* monoclinic BaYGe2 [#12]: r2SCAN meta-GGA formation energy from the elements -0.81 eV per atom
* tetragonal CoScVS4 [#91]: r2SCAN+rVV10 formation energy from the elements -1.35 eV per atom
* Ba2C [C2/m]: r2SCAN meta-GGA formation energy from the elements 0.47 eV per atom
* Ru2OBr2Cl4 [C2/m]: r2SCAN+rVV10 formation energy from the elements -0.73 eV per atom
* monoclinic MgAg4Bi2 [#15]: r2SCAN+rVV10 formation energy from the elements -0.04 eV per atom
* triclinic Ti2VTeSe4 [#2]: r2SCAN+rVV10 formation energy from the elements -1.16 eV per atom
* Nb2Cr4C3 [Pnma]: r2SCAN meta-GGA formation energy from the elements -0.23 eV per atom
* triclinic MnCu4C2S2 [#2]: r2SCAN+rVV10 formation energy from the elements -0.25 eV per atom
* triclinic MgWMo2Se6 [#2]: r2SCAN+rVV10 formation energy from the elements -0.72 eV per atom
* monoclinic NbMnAuSnSi [#11]: r2SCAN meta-GGA formation energy from the elements -0.15 eV per atom
* cubic HgFeVO4 [#216]: r2SCAN+U formation energy from the elements -1.71 eV per atom
* monoclinic CsTaS4 [#4]: HSE06 hybrid DFT formation energy from the elements -1.06 eV per atom
* tetragonal Mn2CuAl3 [#123]: r2SCAN meta-GGA formation energy from the elements -0.29 eV per atom
* La2PdGe2 [I41/amd]: GGA-PBEsol formation energy from the elements -0.89 eV per atom
* rhombohedral Bi2S3 [#166]: r2SCAN+rVV10 formation energy from the elements -0.42 eV per atom; vs lab value: Bi2S3 (bismuthinite, Pnma): formation enthalpy -143.1 kJ/mol
* orthorhombic In2Sn2S5 [#36]: r2SCAN+rVV10 formation energy from the elements -0.59 eV per atom
* cubic Laves phase TiCr2: r2SCAN meta-GGA formation energy from the elements 0.08 eV per atom
* orthorhombic BiNiO2F [#74]: r2SCAN+rVV10 formation energy from the elements -1.65 eV per atom
* monoclinic Ca2ZrO4 [#14]: r2SCAN meta-GGA formation energy from the elements -3.44 eV per atom
* monoclinic V2NiCu [#10]: r2SCAN meta-GGA formation energy from the elements -0.09 eV per atom
* Ag2CdGeTe4 [P-421m]: r2SCAN+rVV10 formation energy from the elements -0.16 eV per atom
* tetragonal Ba2Fe3CdAs4 [#129]: GGA-PBEsol formation energy from the elements -0.57 eV per atom
* orthorhombic ScRuMoO6 [#35]: r2SCAN meta-GGA formation energy from the elements -2.25 eV per atom
* orthorhombic Ca3C3I2 [#63]: r2SCAN+rVV10 formation energy from the elements -0.80 eV per atom
* Rb2PdCr2Te4 [Fmmm]: r2SCAN+rVV10 formation energy from the elements -0.67 eV per atom
* monoclinic Bi2NiMnO6 [#15]: r2SCAN+U formation energy from the elements -1.50 eV per atom
* IrMo3Te5 [P-1], no spin: r2SCAN+rVV10 formation energy from the elements -0.26 eV per atom
* triclinic SrTiO [#2], spin-restricted: r2SCAN meta-GGA formation energy from the elements -1.93 eV per atom
* tetragonal LaHfFe2 [#139]: r2SCAN meta-GGA formation energy from the elements 0.07 eV per atom
* triclinic Fe2ScSbS5 [#2]: r2SCAN+rVV10 formation energy from the elements -0.90 eV per atom
* monoclinic Ba2Cu5O10 [#10]: r2SCAN meta-GGA formation energy from the elements -1.19 eV per atom
* triclinic TaF [#2]: r2SCAN meta-GGA formation energy from the elements -1.99 eV per atom